Calculated properties

- titanium carbide (Fm-3m), tungsten diffusion via vacancies, on the Ti sublattice, in a pair with one Ti vacancy: RPBE on r²SCAN geometries (remark: not checked against measurements; a lower, disordered structure isn't counted) solute-vacancy binding energy (positive if they attract) -0.14 eV
- tungsten carbide (P-6m2), magnesium diffusion via vacancies, on the W sublattice, in a pair with one W vacancy: RPBE on r²SCAN geometries (remark: not checked against measurements; may not be converged with the cell's size) solute-vacancy binding energy (positive if they attract) 0.65 eV
- nickel monoaluminide (Pm-3m), platinum diffusion via vacancies, on the Al sublattice, in a pair with one Al vacancy: PBEsol on r²SCAN geometries (remark: not checked against measurements) solute-vacancy binding energy (positive if they attract) 0.34 eV
- scandium trialuminide (Pm-3m), nickel diffusion via vacancies, on the Al sublattice, in a pair with one Al vacancy: DFT (r2SCAN) (remark: not checked against measurements) solute-vacancy binding energy (positive if they attract) -0.10 eV
- titanium nitride (Fm-3m), lithium diffusion via vacancies, on the Ti sublattice, in a pair with one Ti vacancy: RPBE on r²SCAN geometries (remark: not checked against measurements) solute-vacancy binding energy (positive if they attract) -0.05 eV
- WSi2 (I4/mmm), Mg migration by the vacancy mechanism, on Si's site, paired with a vacancy of Si: DFT (r2SCAN) (remark: not checked against measurements; may not be converged with the cell's size) solute-vacancy binding energy (positive if they attract) -0.23 eV
- ruthenium aluminide (Pm-3m), zinc diffusion via vacancies, on the Ru sublattice, in a pair with one Ru vacancy: RPBE on r²SCAN geometries (remark: not checked against measurements) solute-vacancy binding energy (positive if they attract) 0.24 eV
- titanium trialuminide (I4/mmm), indium diffusion via vacancies, on the Al sublattice, in a pair with one Al vacancy: RPBE on r²SCAN geometries (remark: not checked against measurements) solute-vacancy binding energy (positive if they attract) 0.18 eV